First-principles data

Q: What does PBEsol give for the band of the Mo-O stretch of O bonded to Mo (the higher in wavenumber of 2 such; one mode per cell) at the reacting site after the step O-H* + MoOCl4 → O-MoOCl3* + HCl on hydroxylated monoclinic HfO2(-111), with 2.3 terminal OH and 2.3 bridging OH per nm² (1.3 nm² cell) (remark: such values missed their lab check in r2SCAN+rVV10; other bonds also changed, which the equation doesn't show; the product may have lower forms)?
A: The harmonic wavenumber is 996 cm-1.

Task: estimate the r2SCAN on r2SCAN+rVV10 geometries result for an N atom (bonded to C and Mo, and to 2 Ru of the surface) of intact adsorbed Mo(NtBu)2(NMe2)2 on Ru(0001), with a quarter layer of O in hcp hollows (2×2) (coverage 0.57 per nm²).
Answer: Bader charge of N (ground state) -1.07 e, Bader charge of N (with the core hole, counting its charge) -1.10 e and adsorbate's gain of Bader electrons with the core hole (which overstates the charge transfer) 0.90

Task: estimate the rev-vdW-DF2 result for the band of the skeletal bend at C bonded to three C and Ru (the higher in wavenumber of 2 such; one mode per cell) at the reacting site after the step N-H* + Ru(EtCp)(dmpd) → N-Ru(EtCp)* + Hdmpd (dmpd = 2,4-dimethylpentadienyl) on β-Si3N4(0001) with 6.0 NH2/nm² and 6.0 NH/nm² (in-plane cell area of 1.5 nm²) (remark: not checked against measurements; the product may have lower forms).
Answer: infrared intensity (per cell, field normal to the surface) 1.7 km/mol

Task: estimate the LDA + Kubo-Greenwood on PBEsol geometries result for platinum atoms randomly occupying ruthenium lattice sites in cubic ruthenium aluminide (Pm-3m) (11.8 defects per 100 lattice sites, i.e. 24% of the Ru sublattice, static lattice, directionally averaged).
Answer: residual resistivity 14.0 μΩ cm and residual resistivity per defect concentration 1.2 μΩ cm per % of sites

Task: estimate the HSE06 result for near-interface V_O, SiO2 on the polar faces of Al0.25Ga0.75N (5.9 Å into the amorphous SiO2 from interface 1, the metal face, (0001), of Al0.25Ga0.75N against SiO2, total charge 0, reaction: among the atoms of Si-Si + H2, a step that breaks H-H and forms Si-H and Si-H) (remark: one path at one site in one model; may include a change elsewhere in the stack; the reactants have a lower arrangement; not checked against measurements).
Answer: reaction energy (final less initial state) -3.03 eV

Q: What does PBEsol give for the band of the rock of CH3 bonded to Si (the lower in wavenumber of 2 such; one mode per cell) at the reacting site after the step SiMe2(NMe2)2 → SiMe2(NMe2)* + NMe2* on bare α-Al2O3(0001) (1.4 nm² cell) (remark: such values missed their lab check in r2SCAN+rVV10; other bonds also changed, which the equation doesn't show; the product may have lower forms)?
A: The harmonic wavenumber is 737 cm-1.

Q: What does PBEsol ΔSCF on r2SCAN+rVV10 geometries give for a Xe atom (no bond to the surface) of reacted XeF2 (split into Xe (with no bond to the surface) and 2 × F (on Ta)) on pristine tantalum (110) substrate (adsorption density 0.81 nm⁻²) (remark: not checked against measurements; other products may be lower)?
A: The core-level Xe 3d5/2 binding-energy shift (relative to Xe bonded to 2 F in gaseous XeF2, after adding the adsorbate-free surface's work function) is -4.34 eV.

Q: What does PBEsol give for the band of the symmetric Si-C stretch of CH3 bonded to Si (one mode per cell) at the reacting site after the step SiMe3(NMe2) → SiMe3* + NMe2* on pristine Al(111) slab (in-plane cell area of 1.1 nm²) (remark: such values missed their lab check in r2SCAN+rVV10; the product may have lower forms)?
A: The harmonic wavenumber is 601 cm-1.

Task: estimate the transition-state theory on r2SCAN+rVV10 result for the reaction Ge-H* + SiH2Cl2 → Ge-Cl* + SiH3Cl (ligand's swap with surface hydrogen) on Ge(100)-(2×1):H, one H per surface dimer atom (A = 1.28 nm² per surface cell) (remark: not checked against measurements).
Answer: log10 of the rate of crossing the barrier in s⁻¹ (from the gas at 1 Torr, per free site, 100 °C) -13.4, log10 of the rate of crossing the barrier in s⁻¹ (from the gas at 1 Torr, per free site, 200 °C) -10.2, log10 of the rate of crossing the barrier in s⁻¹ (from the gas at 1 Torr, per free site, 300 °C) -8.1, log10 of the rate of crossing the barrier in s⁻¹ (from the gas at 1 Torr, per free site, 400 °C) -6.6, log10 of the rate constant of crossing the barrier in s⁻¹ (from the adsorbed state, 100 °C) -5.6 and log10 of the rate constant of crossing the barrier in s⁻¹ (from the adsorbed state, 200 °C) -1.8

Task: estimate the r2SCAN+rVV10 result for NH2 adsorbed on fluorinated monoclinic ZrO2(001) with 7.5 bridging F per nm² (undissociated, 0.93 molecules/nm²).
Answer: deformation energy of the surface 0.18 eV, deformation energy of the adsorbate 0.04 eV, interaction energy of the deformed adsorbate and surface -1.48 eV, nonlocal dispersion term of the adsorption energy -0.14 eV, zero-point energy change on adsorption 0.12 eV and highest harmonic wavenumber of the adsorbate 3520 cm-1

Q: What does HSE06 on r2SCAN geometries give for an O atom (bonded to 4 In; 3.41 Å from the defect) at an O vacancy holding one H (charge -1; as H on metal; the missing O was bonded to 1 In, 2 Ga and 1 Zn; nearest metals Ga at 1.6 Å, Ga at 1.6 Å, Zn at 2.1 Å, In at 2.1 Å and In at 3.7 Å) in amorphous 2:1:1 indium-gallium-zinc oxide (remark: such values missed their lab check; a learned potential made the glass; it may ionize in a larger cell; metals trap two of the electrons, and in HSE06 such forms are almost never as stable as charge +1; the sign means little, as η is near 1)?
A: The quadrupole coupling C_Q of ¹⁷O is -3.11 MHz.

Q: What does r2SCAN give for vacancy-mediated Pd diffusion in cubic rhodium aluminide (Pm-3m) (on the Rh sublattice, in a pair with one Rh vacancy) (remark: this method missed its lab check; an upper bound)?
A: The activation energy of diffusion at a fixed vacancy concentration is 3.40 eV.